Computed values

At the r²SCAN level, Li2Se2AsPS2 (Pm) (2 + 2 superlattice) shows a volume of 20.1 Å³ per atom.